chalcopyrite CdSiAs2 [I-42d] / r²SCAN+rVV10 / magnetic moment per atom 0.00 μ_B/atom
Nb₂MoTe₄ [P-1] / r²SCAN+rVV10 (remark: the magnetic order is undecided) / magnetic moment per atom 0.05 μ_B/atom
LiTa₂H₆ [R-3m] / DFT-r2SCAN / magnetic moment per atom 0.00 μ_B/atom
MoAsO₄ [Cc] / r²SCAN+U (remark: the magnetic order is undecided) / magnetic moment per atom 0.17 μ_B/atom
In₂Se₃ [Cc] / r²SCANh / magnetic moment per atom 0.00 μ_B/atom
BaMoAgP₃ [P2₁/m] / DFT-r2SCAN / magnetic moment per atom 0.00 μ_B/atom
K₉Ti₉SbTe₁₇ [P3m1] / DFT-r2SCAN (remark: the magnetic order is undecided) / magnetic moment per atom 0.22 μ_B/atom
PtV₂Te₃ [Cm] / r²SCAN+rVV10 / magnetic moment per atom 0.00 μ_B/atom
La₂PtGe₂ [P4/mbm] / DFT-r2SCAN / magnetic moment per atom 0.00 μ_B/atom
BaAg₄O₃ [I-4] / DFT-r2SCAN / magnetic moment per atom 0.00 μ_B/atom
MgCoS₂ [P6₃/mmc] / r²SCAN+rVV10 / magnetic moment per atom 0.00 μ_B/atom
AgCu₂PO₄ [P-1] / r²SCAN+rVV10 / magnetic moment per atom 0.01 μ_B/atom